First-principles data

MoMnAs (P4̄3m, No. 215) / PBEsol / density of states within about 0.4 eV of the Fermi energy 0.470 states/eV per atom
In₅BP₂As₄ (P4mm, No. 99) / r²SCAN (remark: doubtful) / density of states within about 0.4 eV of the Fermi energy 0.372 states/eV per atom
Y8Te3Se (Amm2) / HSE06 / density of states within about 0.4 eV of the Fermi energy 0.608 states/eV per atom
WPd₅Te (P4/mmm, No. 123) / PBEsol / density of states within about 0.4 eV of the Fermi energy 0.803 states/eV per atom